Simulation summary

| Formula | Space group | Theory | Result |
|---|---|---|---|
| Zn7Al | P-6m2, hexagonal | r²SCAN | plasma frequency 7.77 eV; Fermi-surface rms average of vF 12.4 ×10⁵ m/s; λ × ρ0 11.2 ×10⁻¹⁶ Ω m²; ωp,min 6.71 eV; maximum plasma frequency 9.56 eV; product of resistivity and electron mean free path along the most favourable axis 8.40 ×10⁻¹⁶ Ω m² |
| PdTeBrCl | P-1 | r2SCAN+rVV10 | electron effective mass at 23° from [1−10] 0.37 m_e; electron effective mass at 15° from [111] 0.89 m_e; electron effective mass at 18° from [11−1] 1.1 m_e |
| AgAu4Zn10 | R-3m | r²SCAN | plasma frequency 8.13 eV; Fermi-surface rms average of vF 12.2 ×10⁵ m/s; λ × ρ0 9.47 ×10⁻¹⁶ Ω m²; ωp,min 7.17 eV; maximum plasma frequency 8.57 eV; product of resistivity and electron mean free path along the most favourable axis 8.63 ×10⁻¹⁶ Ω m² |
| BaAg8S5 | P21/m, monoclinic | r²SCAN | average partial charge on silver by Bader partitioning 0.33 e; average partial charge on barium by Bader partitioning 1.52 e; average partial charge on sulfur by Bader partitioning -0.84 e |
| Ni4Rh4Ga | I4/mmm, tetragonal | r²SCAN | electric field gradient (EFG) Vzz at nickel nuclei 0.46 ×10²¹ V/m²; ηQ(Ni) 0.66; Ni NQCC (absolute value) 1.79 MHz; frequency of the uppermost Ni NQR line 0.958 MHz; electric field gradient (EFG) Vzz at rhodium nuclei 0.73 ×10²¹ V/m²; ηQ(Rh) 0.70 |
| Sc4GaAl3 | R-3m, rhombohedral | r²SCAN | interband imaginary permittivity ε″ at 3 eV 15; interband imaginary permittivity ε″ at 5 eV 6.1 |
| Ti3Ir2CuGa2Al | Amm2, orthorhombic | r²SCAN | modulus of rigidity (G) 93.5 GPa; E 239 GPa; negative ratio of transverse to axial strain 0.28; density 9.48 g/cc; bulk modulus (K) 178 GPa; AU 0.04 |
| Fe4RuAl5 | P4/mmm, tetragonal | r²SCAN | bulk modulus B 147 GPa |
| SrCa5Mg6 | Cmmm | r²SCAN | average Bader volume of Sr 24.4 Å³; average Bader volume of Ca 18.6 Å³; average Bader volume of Mg 44.9 Å³ |
| FrK2PtO2 | Pnnm | r²SCAN | average partial charge on francium by Bader partitioning 0.80 e; average partial charge on potassium by Bader partitioning 0.80 e; average partial charge on platinum by Bader partitioning -0.03 e; average partial charge on oxygen by Bader partitioning -1.18 e |
| YAg3Al2 | Cmmm, orthorhombic | r²SCAN | electric field gradient (EFG) Vzz at yttrium nuclei 4.75 ×10²¹ V/m²; ηQ(Y) 0.24; electric field gradient (EFG) Vzz at aluminum nuclei -0.45 ×10²¹ V/m²; ηQ(Al) 0.81; Al NQCC (absolute value) 1.61 MHz; frequency of the uppermost Al NQR line 0.438 MHz |
| LiCuUS4 | Imm2, orthorhombic | r²SCAN | electron mass parallel to the a-axis 3.2 m_e; electron effective mass me* along the b direction 3.8 m_e; electron mass parallel to the c-axis 33 m_e |
| C12H14N4O3 | P-1, triclinic | r2SCAN+rVV10 | elastic stiffness C45 1.2 GPa; elastic stiffness C46 1.1 GPa; elastic stiffness C56 0.3 GPa |
| CsScP2Se3S4 | C2, monoclinic | r2SCAN+rVV10 | Sc NQCC (absolute value) 5.98 MHz; frequency of the uppermost Sc NQR line 1.25 MHz; electric field gradient (EFG) Vzz at phosphorus nuclei 2.57 ×10²¹ V/m²; ηQ(P) 0.20 |
| Y2MnIr4P3 | P-4m2 | r²SCAN | enthalpy of formation -1.05 eV atom⁻¹ |
| CePdGeH | P4/nmm | r²SCAN | theoretical bandgap energy 0.00 eV |
| LaCo4Ge2 | P42/mnm, tetragonal | r²SCAN | lanthanum site moment -0.09 Bohr magnetons; cobalt site moment 1.65 Bohr magnetons |
| Ba2YF7 | Pnma, orthorhombic | r²SCAN | enthalpy of formation -4.22 eV atom⁻¹ |
| LaTi2Fe9 | R-3m | r²SCAN | average Bader volume of La 19.3 Å³; average Bader volume of Ti 11.6 Å³; average Bader volume of Fe 14.4 Å³ |
| Ta4Fe5Zn | P4/mmm, tetragonal | r²SCAN | electric field gradient (EFG) Vzz at zinc nuclei -1.72 ×10²¹ V/m²; ηQ(Zn) 0.00; Zn NQCC (absolute value) 5.08 MHz; frequency of the uppermost Zn NQR line 1.52 MHz |
| La2Co3Ge | R-3m, rhombohedral | r²SCAN | average partial charge on lanthanum by Bader partitioning 1.18 e; average partial charge on cobalt by Bader partitioning -0.44 e; average partial charge on germanium by Bader partitioning -1.04 e |
| Rb2PdF4 | P4/mmm, tetragonal | HSE06 | theoretical bandgap energy 3.83 eV |
| Ca2RhAl3 | P63/mmc, hexagonal | r²SCAN | average Bader volume of Ca 13.9 Å³; average Bader volume of Rh 33.0 Å³; average Bader volume of Al 19.1 Å³ |
| KSrZnF6 | Imma, orthorhombic | r²SCAN | average Bader volume of K 21.0 Å³; average Bader volume of Sr 16.6 Å³; average Bader volume of Zn 7.4 Å³; average Bader volume of F 15.9 Å³ |